DFT (PBEsol) predicts that Li2CsBr3 [P-4m2] has an elastic constant C33 of 24.63 GPa, an elastic constant C44 of 11.26 GPa, a Poisson's ratio (Hill average) of 0.303, a longitudinal speed of sound in a polycrystal of 2.865 km/s, a transverse speed of sound in a polycrystal of 1.522 km/s and an elastic Debye temperature of 164.9 K.

optB88-vdW predicts that Pt3TeS3Se2 [P3m1] has a density of states within about 0.2 eV of the Fermi level of 0.211 states/eV per atom.

r2SCAN+SOC predicts that lanthanum tantalate (LaTaO4) [Pbca] (under biaxial strain of +2.4% in the (001) plane, other dimensions fixed) has a hole mass (harmonic mean over directions) of 1.017 m_e, an energy relative to the unstrained cell of 18.97 meV/atom and a mean in-plane stress, positive in tension of 8.240 GPa.

MVS gives CeK3As2S8 [P21/c] (remark: doubtful) a mean electron effective mass of 1.57 m_e.

DFT (PBEsol) gives ZnMg3O4 [Pmmm] a longest distance from O to its first shell of neighbours of 2.138 Å.

DFT (PBEsol) predicts that V2Fe2O7 [C2/c] (remark: doubtful: it includes the strain energy of another functional's geometry) has a formation energy of -2.00 eV/atom.

HSE12s predicts that Zr4AsP3 [Pm-3m] (keeping the Am4AsP3 lattice) has a computed band gap of 0.00 eV.

PBE0 gives SrBaCl4 [P4/mmm] (under biaxial strain of +2.4% in the (110) plane, other dimensions fixed) a computed band gap of 6.91 eV.

DFT (PBEsol) gives Au2Rh4Sc2B [I4/mmm] a lowest optical phonon at the zone centre (negative if imaginary) of 76.45 cm⁻¹.

SevenNet-l3i5 (machine-learned potential) predicts that La2Sc2In2O [I4/mmm] has a formation energy of -1.20 eV/atom.

HSE06 hybrid DFT gives Zr5W2 [R-3m] a formation energy of 0.22 eV/atom.

r2SCAN+D3(BJ) predicts that AlAuBrI3 [P1] (remark: doubtful: this method may have relaxed the cell to another structure than the given one) has a mean electron effective mass of 0.37 m_e.

PET-OMat-S (machine-learned potential) gives Al4Ni2IrRu [Pmm2] a volume of 12.9 Å³/atom.

r2SCAN meta-GGA predicts that Au4CoY5 [P4/mmm] has a density of states within about 0.2 eV of the Fermi level of 0.621 states/eV per atom, a spin polarisation near the Fermi level of 0.40 % and a largest spin moment on one atom of 1.577 μB.

HSE06 hybrid DFT gives PdRbCsSe2 [C2/m] (C2/m configuration, 71% heteroatomic pairs) a volume of 31.4 Å³/atom.

PET-OMat-S (machine-learned potential) predicts that SnCuPd2 [P4/mmm] has a volume of 15.8 Å³/atom.